1. CoMnCr₄S₈ (cobalt manganese chromium sulfide) (F4̄3m): r2SCAN meta-GGA local magnetic moment on Co -2.30 μB, local magnetic moment on Mn 4.08 μB, local magnetic moment on Cr 2.80 μB
2. V-Ga compound V₁₃Ga₃ (Amm2): r2SCAN meta-GGA V 3d partial density of states at the Fermi level per eV per V atom 0.85, Ga 4s partial density of states at the Fermi level per eV per Ga atom 0.014, Ga 4p partial density of states at the Fermi level per eV per Ga atom 0.13